| Compound | Space group | System | Theory | Surface energy [J/m²] |
|---|---|---|---|---|
| chalcopyrite-type ZnSnP2 | - | (110) surface, outermost layer P, subsurface ZnSn | r2SCAN meta-GGA | 0.8 |
| CaBi2O4 | C2/c | (110) surface, outermost layer Bi, subsurface CaO3 | r2SCAN meta-GGA | 0.3 |
| Mg2GaPN4 | Pmn21 | (110) surface, outermost layer Ga, subsurface N | r2SCAN meta-GGA | 1.5 |
| NaPr2OsO6 | P21/c | (010) surface, outermost layer O, subsurface O and Pr | r2SCAN meta-GGA | 1.4 |
| luzonite Cu3AsS4 | - | (001) surface, outermost layer a half-occupied layer of Cu, subsurface 2 S | r2SCAN meta-GGA | 0.5 |
| nevskite (BiSe) | P-3m1 | (0001) surface, ending in Se over Bi, Se, Bi, Se and Bi | r2SCAN+rVV10 | 0.1 |
| Sc4Ni2IrCu | R-3m | (10-11) surface, ending in half a plane of Cu over Sc | r2SCAN meta-GGA | 1.7 |
| HfTe3 | P21/m | (100) surface, outermost layer Te, subsurface Te and Hf | r2SCAN+rVV10 | 0.3 |
| Sr6Cr2RuO12 | C2/m | (100) surface, outermost layer a half-occupied layer of O, subsurface SrO | r2SCAN meta-GGA | 1.2 |
| MoF3 | R-3c | (0001) surface, outermost layer a half-occupied layer of Mo, subsurface 3 F | r2SCAN+U | 1.3 |
| Sc2Se3 | C2/c | (10-1) surface, outermost layer Sc2Se3, subsurface Sc2Se3 | r2SCAN meta-GGA | 0.5 |
| L12 FePd3 | - | (111) surface, outermost layer FePd3, subsurface FePd3 | r2SCAN meta-GGA | 1.6 |